When NH4⁺-assisted Si–O cleavage by aqueous HF2⁻ in the Si(OH)3-OSiH3 model of SiO2 (3 further explicit waters, etchant at 1 mol/L, its parts already together, associative path) is calculated with r2SCAN-D4/SMD//B3LYP-D4 (remark: this method missed its lab check; in ωB97M-V/SMD it lies below a neighboring minimum, so is no barrier from that side), the relative free energy of the second transition structure (H transfer) at 25 °C, with the sum of the isolated reactants set to zero is 27.2 kJ/mol.
We ran ωB97M-V/SMD//B3LYP-D4 on Si-Si bond cleavage in SiH(SiH3)(OH)-SiH3 (a cluster model of silicon) by F⁻ in aqueous solution (3 further explicit waters, etchant at 1 mol/L, associative path) (remark: this method missed its lab check; no saddle was found, so a constrained structure stands in for it) and found that its Gibbs free energy of TS2 (Si–Si bond cleavage) relative to the separated reactants at 25 °C is 54.7 kJ/mol.
We ran ωB97M-V/C-PCM//B3LYP-D4 on the wet-etch step in which HCl in water breaks the Ge-O bond of the GeO2 cluster model GeCl2(OH)-OGeH3 (3 further explicit waters, etchant at 1 mol/L, its parts already together, associative path) (remark: this method missed its lab check; in ωB97M-V/SMD it lies below a neighboring minimum, so is no barrier from that side) and found that its relative free energy of the second transition structure (H transfer) at 25 °C, with the sum of the isolated reactants set to zero is 25.2 kJ/mol.
We ran r2SCAN-D4/SMD//B3LYP-D4 on the aqueous cleavage of the Si-N bond of Si(NH2)2F-NHSiH3 (a cluster model of silicon nitride) by HF2⁻ (6 further explicit waters, etchant at 1 mol/L, associative path) (remark: this method missed its lab check; in ωB97M-V/SMD it lies below a neighboring minimum, so is no barrier from that side) and found that its ΔG(separated reactants → TS2) at 25 °C with 2 H transfers in TS2 is -1.4 kJ/mol.
When the cleavage of the Si–Cl bond in Si(SiH3)3–Cl (a cluster model of halogen-etched silicon) by H3PO4 in aqueous solution (3 further explicit waters, etchant at 1 mol/L, associative path) is calculated with ωB97M-V/SMD//B3LYP-D4 (remark: this method missed its lab check; no saddle was found, so a constrained structure stands in for it), the ΔG of TS2 vs. separated reactants (Si–Cl cleavage, 25 °C) is 69.9 kJ/mol.
We ran PBE0-D3(BJ)/SMD//B3LYP-D4 on the H3PO4-aided aqueous reaction of water with the SiO2 model cluster Si(OH)3-OSi(OH)3 that breaks the Si–O bond (3 further explicit waters, etchant at 1 mol/L, associative path) (remark: this method missed its lab check; in ωB97M-V/SMD it lies below a neighboring minimum, so is no barrier from that side) and found that its relative free energy of the second transition structure (H transfer) at 25 °C, with the sum of the isolated reactants set to zero is 76.2 kJ/mol.
We ran LC-ωPBE-D3(BJ)/SMD//B3LYP-D4 on the aqueous cleavage of the B-O bond of B(OH)2-OPO(OH)2 (a cluster model of borophosphosilicate glass) by acid hydrolysis with H3O⁺ (3 further explicit waters, etchant at 1 mol/L, associative path) (remark: this method missed its lab check; in ωB97M-V/SMD it lies below a neighboring minimum, so is no barrier from that side; probably too high, as the hydronium must stay beside the bond) and found that its relative free energy of the second transition structure (H transfer) at 25 °C, with the sum of the isolated reactants set to zero is 29.9 kJ/mol.
We ran LC-ωPBE-D3(BJ)/SMD//B3LYP-D4 on the breaking of the silicon-silicon bond in Si(SiH3)2(OH)-SiH3 (a molecular model of silicon) by the HF2⁻ ion in water (4 further explicit waters, etchant at 1 mol/L, associative path) (remark: this method missed its lab check; no saddle was found, so a constrained structure stands in for it) and found that its Gibbs free energy of TS2 (Si–Si bond cleavage) relative to the separated reactants at 25 °C is 91.4 kJ/mol.